Calculated properties

| formula | space group | case | method | remark | result |
|---|---|---|---|---|---|
| Mg3S2Se(100) slab | Immm | film 5.6 angstroms in thickness | HSE12s | - | calculated lowest direct bandgap 1.424 eV |
| D022 NbPd3 | I4/mmm | - | PBEsol | - | electronic DOS in a window of about ±0.4 eV centered on the Fermi energy 0.501 states/eV per atom |
| ZnMgCa2N | P4/mmm | - | PBEsol | - | volume 20 Å^3/atom |
| Ca2Pd2Ag | Immm | (100) surface, 4.5 Å film | MACE-MPA-0 (machine-learned potential) | - | γ_surf 0.8 J/m^2 |
| BiY2O2 | I4/mmm | Hf incorporated on the Bi sublattice, site fraction 1/5 | OFR2 | - | electronic DOS in a window of about ±0.4 eV centered on the Fermi energy 0.203 states/eV per atom |
| Sc4YN5 | C2/m | neutral Sc vacancy (site 2 of 2), supercell size: 30 atoms | r2SCAN | - | mean radial shift ⟨Δr⟩ of the defect's first neighbours (negative if inward) 0.173 Å; largest displacement magnitude among host-lattice atoms 0.211 Å |
| ZnPtIrMg | F-43m | Ag incorporated on the Pt sublattice, site fraction 1/8 | BEEF-vdW | - | electronic DOS in a window of about ±0.4 eV centered on the Fermi energy 0.300 states/eV per atom |
| β-bismuth tantalate | - | Cd incorporated on the Bi sublattice (site 1 of 2), site fraction 1/4 | PBEsol | doubtful: the moment doesn't fit the electron count, so bands are partly filled on this k-mesh | total spin magnetic moment of the cell 0.633 Bohr magnetons; maximum atom-resolved spin moment 0.100 Bohr magnetons |
| Au2Pd2Ca7(010) slab | Imm2 | film 7.6 angstroms in thickness | HSE06 | doubtful: it includes the strain energy of another functional's geometry | γ_surf 0.7 J/m^2 |
| NiNbSi | Imma | neutral Nb vacancy, supercell size: 36 atoms | BEEF-vdW | - | electronic DOS in a window of about ±0.4 eV centered on the Fermi energy 0.675 states/eV per atom |
| PtZrSSe3 | Pm | - | evGW0@r²SCAN | - | calculated widest band gap in the vicinity of the Fermi level 0.972 eV; calculated HOMO-LUMO gap 0.972 eV |
| Rh2Ru(001) slab | I4/mmm | film 22.7 angstroms in thickness | r²SCAN+SOC | - | γ_surf 2.5 J/m^2 |
| IrTiO4 | Pmn21 | neutral Ti-on-Ir antisite, supercell size: 48 atoms | r²SCAN+SOC | - | electronic DOS in a window of about ±0.4 eV centered on the Fermi energy 0.256 states/eV per atom |
| YLaNa2TeS3 | Pm | - | optB88-vdW | - | average electron effective mass 0.53 m₀ |
| Mo4W2Ta2Ti(100) slab | C2/m | film 6.4 angstroms in thickness | HISS | - | electron work function 4.4 eV |
| AgPdCaSi2 | - | (100)-cut slab, about 10 Å thick, with copper in place of the outermost silver | PBEsol | - | calculated electronic band gap 0.0 eV |